| Crystal | Space group | Theory | Enthalpy of formation [eV atom⁻¹] |
|---|---|---|---|
| N9 Si3 Y5 | Cmce, no. 64 | r2SCAN meta-GGA | -1.63 |
| Ag5 Te4 Y1 | C2/c, no. 15 | r2SCAN+rVV10 | -0.44 |